Simulation summary

At the r2SCAN ΔSCF on r2SCAN+rVV10 geometries level, an F atom (in C4F3; bonded to C; one of 3 alike) of reacted hexafluorobutadiene (split into C4F3 (on Si and Ti) and 3 × F (on Ti)) on clean C54-TiSi$_2$(001) slab (coverage = 0.64/nm2) (remark: not checked against measurements; the thin slab distorts; the surface is metastable, as it has a lower form; other products may be lower) shows a core-level F 1s binding-energy shift (relative to F bonded to C in gaseous C4F6, a mean over 6 such atoms, after adding the adsorbate-free surface's work function) of -4.51 eV, an initial-state part of the F 1s shift (relative to F bonded to C in gaseous C4F6, a mean over 6 such atoms, after adding the adsorbate-free surface's work function) of -1.59 eV and a final-state (screening) part of the F 1s shift (relative to F bonded to C in gaseous C4F6, a mean over 6 such atoms, after adding the adsorbate-free surface's work function) of -2.92 eV.
At the r2SCAN ΔSCF on r2SCAN+rVV10 geometries level, an F atom (in F5W; bonded to W, and to Ir of the surface; one of 2 alike) of the adsorbed product of the step WF6 → WF5* + F* on bare Ir(111) (coverage 0.98 per nm²) (remark: not checked against measurements; the product may have lower forms) shows a core-level F 1s binding-energy shift (relative to F bonded to W in gaseous WF6, after adding the adsorbate-free surface's work function) of -3.92 eV, an initial-state part of the F 1s shift (relative to F bonded to W in gaseous WF6, after adding the adsorbate-free surface's work function) of -0.96 eV and a final-state (screening) part of the F 1s shift (relative to F bonded to W in gaseous WF6, after adding the adsorbate-free surface's work function) of -2.96 eV.
At the r2SCAN ΔSCF on r2SCAN+rVV10 geometries level, an F atom (bonded to Si, and to Hf of the surface; F-Si 1.80 Å, F-surface Hf 2.19 Å) of intact adsorbed SiF4 on clean ($\bar{1}$11) face of HfO$_2$ in the monoclinic phase (coverage = 0.76/nm2) (remark: not checked against measurements; at best metastable, as a reacted form is lower) shows a core-level F 1s binding-energy shift (relative to F bonded to Si in gaseous SiF4) of -3.75 eV, an initial-state part of the F 1s shift (relative to F bonded to Si in gaseous SiF4) of -1.43 eV and a final-state (screening) part of the F 1s shift (relative to F bonded to Si in gaseous SiF4) of -2.32 eV.
At the HSE06 ΔSCF on r2SCAN+rVV10 geometries level, an F atom (bonded to Ga of the surface) of reacted hexafluorobutadiene (split into F (on Ga) and C4F5 (on Ga and O)) on clean β-Ga$_2$O$_3$(010) surface (coverage = 0.73/nm2) (remark: not checked against measurements; the surface is metastable, as it has a lower form; other products may be lower) shows a core-level F 1s binding-energy shift (relative to F bonded to C in gaseous C4F6, F-C 1.31 Å) of -5.03 eV.
According to RPBE ΔSCF on r2SCAN+rVV10 geometries, an F atom (in C4F5; bonded to C; F-C 1.31 Å) of reacted hexafluorobutadiene (split into F (on Ru) and C4F5 (on O and Ru)) on Ru(0001), with a quarter layer of O in hcp hollows (2×2) (coverage 0.99 per nm²) (remark: not checked against measurements; other products may be lower) has a core-level F 1s binding-energy shift (relative to F bonded to C in gaseous C4F6, F-C 1.31 Å, after adding the adsorbate-free surface's work function) of -2.86 eV.
According to r2SCAN ΔSCF on r2SCAN+rVV10 geometries, an F atom (in C5HF6O2, which has no bond to the surface; bonded to C; one of 6 alike) of reacted hexafluoroacetylacetone (enol) (split into C5HF6O2 (with no bond to the surface) and H (on N)) on amorphous Si3N4 with 4.3 NH2 and 4.3 NH per nm² (coverage 0.86 per nm²) (remark: not checked against measurements; one small patch, and a learned potential made the glass; the surface is metastable, as it has a lower form; other products may be lower) has a core-level F 1s binding-energy shift (relative to F bonded to C in gaseous Hhfac, a mean over 6 such atoms) of -2.37 eV, an initial-state part of the F 1s shift (relative to F bonded to C in gaseous Hhfac, a mean over 6 such atoms) of -1.56 eV and a final-state (screening) part of the F 1s shift (relative to F bonded to C in gaseous Hhfac, a mean over 6 such atoms) of -0.81 eV.
According to HSE06 ΔSCF on r2SCAN+rVV10 geometries, an F atom (in F4S, which has no bond to the surface; bonded to S; one of 2 alike) of reacted SF6 (split into F4S (with no bond to the surface) and 2 × F (on Si)) on Si(100)-2×1 surface saturated with H–Si–Si–NH$_2$ dimers, all oriented the same way within a row (coverage = 0.85/nm2) (remark: not checked against measurements; other products may be lower; less sure, as electrons probably drifted into a level that the hole pulls down) has a core-level F 1s binding-energy shift (relative to F bonded to S in gaseous SF6) of -2.42 eV.
At the r2SCAN ΔSCF on r2SCAN+rVV10 geometries level, an F atom (in F4W; bonded to W, and to W of the surface; F-W 1.99 Å, F-surface W 2.12 Å) of the adsorbed product of the step WF5* → WF4* + F* (earlier: WF6 dissociates at its bond to F) on uncovered (110) face of tungsten (coverage = 0.88/nm2) (remark: not checked against measurements; the product may have lower forms) shows a core-level F 1s binding-energy shift (relative to F bonded to W in gaseous WF6, after adding the adsorbate-free surface's work function) of -3.29 eV, an initial-state part of the F 1s shift (relative to F bonded to W in gaseous WF6, after adding the adsorbate-free surface's work function) of -0.28 eV and a final-state (screening) part of the F 1s shift (relative to F bonded to W in gaseous WF6, after adding the adsorbate-free surface's work function) of -3.01 eV.
At the HSE06 ΔSCF on r2SCAN+rVV10 geometries level, an F atom (bonded to Xe, and to Ti of the surface) of intact adsorbed XeF2 on hydroxylated anatase TiO$_2$ (001) facet with 4.7 singly coordinated OH groups per nm² (coverage = 0.78/nm2) (remark: not checked against measurements; the real surface's full reconstruction is left out; at best metastable, as a reacted form is lower; less sure, as electrons probably drifted into a level that the hole pulls down) shows a core-level F 1s binding-energy shift (relative to F bonded to Xe in gaseous XeF2) of -0.54 eV.
According to PBEsol ΔSCF on r2SCAN geometries, F on C's site next to Mg on Si's site in 4H-SiC (P63mc) (4H polytype, charge +1, on the Si site with 4 C at 1.88 to 1.89 Å and the C site with 4 Si at 1.88 to 1.90 Å, atom: F with 3 Si at 1.88 to 2.31 Å and 1 Mg at 2.06 Å, part of the defect) (remark: such values missed their lab check, which had only other elements) has a core-level F 1s binding-energy shift (relative to F on C's site at charge +1) of 0.32 eV.
According to PBEsol ΔSCF on r2SCAN+rVV10 geometries, an F atom (bonded to C; F-C 1.35 Å; one of 2 alike) of intact adsorbed hexafluorobutadiene on bare Cu(111) (coverage 1.14 per nm²) (remark: not checked against measurements) has a core-level F 1s binding-energy shift (relative to F bonded to C in gaseous C4F6, F-C 1.35 Å, after adding the adsorbate-free surface's work function) of -2.17 eV.
At the RPBE ΔSCF on r2SCAN+rVV10 geometries level, an F atom (bonded to Pt of the surface) of the adsorbed product of the step WF6 → WF5* + F* on uncovered (111) face of platinum (coverage = 0.94/nm2) (remark: not checked against measurements; the program warned about the relaxation's electronic state; the product may have lower forms) shows a core-level F 1s binding-energy shift (relative to F bonded to W in gaseous WF6, after adding the adsorbate-free surface's work function) of -6.20 eV.
According to r2SCAN ΔSCF on r2SCAN+rVV10 geometries, an F atom (bonded to C; one of 3 alike) of intact adsorbed CF3COOH on bare cubic TaN(100), distorted (coverage 0.65 per nm²) (remark: not checked against measurements; the thin slab distorts; the surface is metastable, as it has a lower form; the slab is probably too thin, so it may be 0.4 eV off) has a core-level F 1s binding-energy shift (relative to F bonded to C in gaseous CF3COOH, after adding the adsorbate-free surface's work function) of -3.16 eV, an initial-state part of the F 1s shift (relative to F bonded to C in gaseous CF3COOH, after adding the adsorbate-free surface's work function) of -1.25 eV and a final-state (screening) part of the F 1s shift (relative to F bonded to C in gaseous CF3COOH, after adding the adsorbate-free surface's work function) of -1.91 eV.
According to HSE06 ΔSCF on r2SCAN+rVV10 geometries, an F atom (bonded to Si of the surface) of reacted PF5 (split into F4HOP (with OH from the slab, with no bond to the surface) and F (on Si)) on (101) surface of α-cristobalite SiO$_2$ with a single-silanol density of 4.9 nm⁻² (coverage = 0.61/nm2) (remark: not checked against measurements; other products may be lower) has a core-level F 1s binding-energy shift (relative to F bonded to P in gaseous PF5, a mean over 5 such atoms) of -2.41 eV.
According to r2SCAN ΔSCF on r2SCAN+rVV10 geometries, an F atom (in F5W; bonded to W) of the adsorbed product of the step N-H* + WF6 → N-WF5* + HF on NH/TiN(111) (1 ML, bulk-continuation N sites) (coverage = 1.08/nm2) (remark: not checked against measurements; an idealized termination; the product may have lower forms; a charge-transfer final state, so the main line may lie higher) has a core-level F 1s binding-energy shift (relative to F bonded to W in gaseous WF6, after adding the adsorbate-free surface's work function) of -7.30 eV and a final-state (screening) part of the F 1s shift (relative to F bonded to W in gaseous WF6, after adding the adsorbate-free surface's work function) of -2.29 eV.
At the HSE06 ΔSCF on r2SCAN+rVV10 geometries level, an F atom (in C5HF6O2; bonded to C; one of 6 alike) of reacted hexafluoroacetylacetone (enol) (split into C5HF6O2 (on Ga) and H (on O)) on amorphous InGaZnO$_4$ with a surface OH density of 6.9 nm⁻² (coverage = 0.86/nm2) (remark: not checked against measurements; one small patch, and a learned potential made the glass; the surface is metastable, as it has a lower form; other products may be lower) shows a core-level F 1s binding-energy shift (relative to F bonded to C in gaseous Hhfac, a mean over 6 such atoms) of -0.96 eV.
At the CCSD(T) with a fixed core hole on r2SCAN+rVV10 geometries level, an F atom (bonded to C; one of 2 alike) of gaseous difluoromethane (CH2F2) (in the isolated-molecule limit) shows a core-level F 1s binding-energy shift (relative to F bonded to H in gaseous HF) of -0.54 eV.
At the r2SCAN ΔSCF on r2SCAN+rVV10 geometries level, an F atom (bonded to 2 In of the surface; F-surface In 2.20 to 2.24 Å; one of 2 alike) of reacted NF3 (split into NO (with O from the slab, on O) and 3 × F (on In)) on bare (111) surface of cubic bixbyite In$_2$O$_3$ (coverage = 0.56/nm2) (remark: not checked against measurements; other products may be lower) shows a core-level F 1s binding-energy shift (relative to F bonded to N in gaseous NF3) of -5.86 eV, an initial-state part of the F 1s shift (relative to F bonded to N in gaseous NF3) of -3.69 eV and a final-state (screening) part of the F 1s shift (relative to F bonded to N in gaseous NF3) of -2.17 eV.
At the r2SCAN ΔSCF on r2SCAN+rVV10 geometries level, an F atom (bonded to Al of the surface; one of 2 alike) of reacted NF3 (split into N (on Al) and 3 × F (on Al)) on uncovered (111) face of aluminum (coverage = 0.91/nm2) (remark: not checked against measurements; other products may be lower) shows a core-level F 1s binding-energy shift (relative to F bonded to N in gaseous NF3, after adding the adsorbate-free surface's work function) of -6.40 eV, an initial-state part of the F 1s shift (relative to F bonded to N in gaseous NF3, after adding the adsorbate-free surface's work function) of -4.14 eV and a final-state (screening) part of the F 1s shift (relative to F bonded to N in gaseous NF3, after adding the adsorbate-free surface's work function) of -2.26 eV.
At the r2SCAN ΔSCF on r2SCAN+rVV10 geometries level, an F atom (in HF, which has no bond to the surface; bonded to H; accepting an H bond from O, donating an H bond to O) of reacted atomic F (turned into HF (with H from the slab, with no bond to the surface)) on hydroxylated α-Al$_2$O$_3$ (0001) facet with bridge-bonded OH at a surface concentration of 15.3/nm² (coverage = 0.73/nm2) (remark: not checked against measurements; other products may be lower) shows a core-level F 1s binding-energy shift (relative to F bonded to H in gaseous HF) of -4.62 eV, an initial-state part of the F 1s shift (relative to F bonded to H in gaseous HF) of -2.18 eV and a final-state (screening) part of the F 1s shift (relative to F bonded to H in gaseous HF) of -2.44 eV.
At the PBEsol ΔSCF on r2SCAN+rVV10 geometries level, an F atom (bonded to Ga of the surface) of reacted XeF2 (split into Xe (with no bond to the surface), F (on Ga) and F (on As)) on bare (110) face of GaAs (coverage = 0.74/nm2) (remark: not checked against measurements; other products may be lower) shows a core-level F 1s binding-energy shift (relative to F bonded to Xe in gaseous XeF2) of -3.25 eV.